MoSi₂(110) surface step SiClF₃(a) → SiClF₂(a) + F(a) (tetragonal phase, Mo/Si-terminated) | r2SCAN+rVV10//rev-vdW-DF2 (remark: the same calculation in rev-vdW-DF2 missed its lab check; DFT didn't follow the whole path) | activation barrier from the adsorbed reactant: 0.67 eV | energy of the transition state relative to the gas-phase reactant: 0.13 eV